Formula  Symmetry  System  Method  Result
Co4Al3Si  R3  +5.4% shear strain between [1-100] and [0001]  hybrid DFT (HSE06)  computed bandgap energy 0.00 eV
YGe2  I4_1/amd  +2% biaxial strain in the (001) plane, other dimensions held  SCAN+rVV10  electronic DOS in a window of about ±0.2 eV centered on the Fermi energy 0.339 states/eV per atom
Co2Ag  I4/mcm  on the lattice of Co2Cu  DFT (PBEsol)  electronic DOS in a window of about ±0.2 eV centered on the Fermi energy 0.948 states/eV per atom; degree of spin polarisation around EF -69.33 %; max. atomic spin moment ms 1.548 Bohr magnetons
YIr2Ge2  P4/nmm  -  r²SCAN+rVV10  atomic volume 17.6 Å³/atom